DFT results

Y3Ni6Al2 in Im-3m, Hf substituting for Y, 1 in 12; GAM (remark: doubtful: it includes the strain energy of another functional's geometry); substitution energy: -0.18 eV
Al2AsSb in P3m1, (11-20) surface, 10.4 Å film; vdW-DF3-opt1 (remark: doubtful: it includes the strain energy of another functional's geometry); surface energy γ: 0.64 J/m2
SrLaAuGe in No. 216; HSE06 (remark: doubtful: it includes the strain energy of another functional's geometry); formation energy per atom: -0.75 eV atom⁻¹
NiFe₂Se₄, (001) film, approximately 10 Å thick, with Te on the outermost Se sites; r2SCAN (remark: doubtful); mean density of states in a window of roughly ±0.2 eV centred on EF: 0.654 states/eV per atom; spin polarization P close to the Fermi level: -30.26 %; largest single-site spin moment (m_max): 2.918 Bohr magnetons
kotulskite (PdTe) in P63/mmc, neutral Pd interstitial, 32-atom cell, Te-rich; r2SCAN; energy of formation: 1.41 eV
BaMgAgGa in No. 160; HSE06 (remark: doubtful: it includes the strain energy of another functional's geometry); formation energy per atom: -0.26 eV atom⁻¹
AgCuCdSiTe₄ in No. 82, Pb substituting for Cu, 20% Pb substitution; HSE06 (remark: doubtful: the k-mesh, or the interpolation on it, may be too coarse); calculated largest gap near EF: 1.051 eV
Sr₂PdNi₃As₄ in No. 115, neutral native As interstitial, pure-element reservoirs, 30-atom supercell; HSE06 (remark: doubtful: it includes the strain energy of another functional's geometry); energy of formation: 1.62 eV
Hf₅IrGa₂ in No. 69, Sc substituting for Hf (6-fold site), site fraction 1/20; r2SCAN; substitution energy: -0.02 eV
Au3Ge2 in P-1, (010) surface, 5.3 Å film; LDA; mean density of states in a window of roughly ±0.2 eV centred on EF: 0.390 states/eV per atom
La₂CuSn₆ in No. 38, (010) surface, 8.9 Å thick layer; MS-PBEl (remark: doubtful: it includes the strain energy of another functional's geometry); surface energy γ: 0.76 J/m2
Ti₂Si in No. 140, (100) surface, 6.1 Å thick layer; r2SCAN; work function: 2.93 eV
ordered Y₄BiTe₁.₅S₁.₅ in No. 12; PBEsol; formation energy per atom: -1.48 eV atom⁻¹
MoRu₃Ni₄ in No. 8, neutral B interstitial defect, periodic cell with 24 atoms; HISS (remark: doubtful: the average over energy may be far from the value at the Fermi level itself, and can even change the other way); mean density of states in a window of roughly ±0.4 eV centred on EF: 0.674 states/eV per atom
Zr₂FeSi₂ in No. 127, (100) surface, 9.2 Å thick layer; PBEsol; mean density of states in a window of roughly ±0.2 eV centred on EF: 0.730 states/eV per atom
Fe₆Co₅Ni in No. 164; LDA; mean density of states in a window of roughly ±0.4 eV centred on EF: 1.078 states/eV per atom; spin polarization P close to the Fermi level: -68.70 %; largest single-site spin moment (m_max): 2.713 Bohr magnetons